First-principles data

Calculations on the Ta interstitial (Ta_i) in beta-Si3N4 (P63/m, No. 176) (M_tot = 2 μ_B at q = +3, M_tot = 3 μ_B at q = +2) with HSE06 yield a (+3/+2) level relative to the valence band maximum of 0.68 eV and a (+3/+2) level's depth below the conduction band minimum of 5.09 eV. Calculations on an O atom (bonded to 2 In and 1 Ga; 3.54 Å from the defect) at an O vacancy holding one H (charge -1; as H on metal; the missing O was bonded to 1 In and 2 Ga; nearest metals Ga at 1.3 Å, Ga at 2.0 Å, In at 2.2 Å, Ga at 3.5 Å and Ga at 3.6 Å) in indium gallium oxide (amorphous, 1 In per 5 Ga) with HSE06 on r2SCAN geometries (remark: such values missed their lab check; a learned potential made the glass; metals trap two of the electrons, and in HSE06 such forms are almost never as stable as charge +1) yield a ¹⁷O C_Q of 1.93 MHz. Calculations on gaseous Co(iPr-amd) (name: (N,N'-diisopropylacetamidinato)cobalt) with G0W0@ωB97X-D3(BJ)//ωB97X-D3(BJ) (remark: not checked against measurements) yield a negative of the energy of occupied level 7 relative to vacuum, counted from the highest, degenerate levels grouped of 7.9 eV, a negative of the energy of occupied level 8 relative to vacuum, counted from the highest, degenerate levels grouped of 8.1 eV, a negative of the energy of occupied level 9 relative to vacuum, counted from the highest, degenerate levels grouped of 9.2 eV, a negative of the energy of occupied level 10 relative to vacuum, counted from the highest, degenerate levels grouped of 9.7 eV, a negative of the energy of occupied level 11 relative to vacuum, counted from the highest, degenerate levels grouped of 9.9 eV and a negative of the energy of occupied level 12 relative to vacuum, counted from the highest, degenerate levels grouped of 10.1 eV. Calculations on the oxygen vacancy with an added hydrogen atom near the interface of orthorhombic Hf0.5Zr0.5O2(100) deposited on amorphous Al2O3 (d_int = 0.7 Å (in a-Al2O3, from interface #1)) with r2SCAN (remark: one site in one model; not checked against measurements) yield a dissociation energy for release of a free H atom, defect charge q = +1 in both initial and final states of 3.81 eV and a binding energy (positive if bound) relative to a free H atom (Fermi level at the CBM of orthorhombic Hf0.5Zr0.5O2) of 3.40 eV.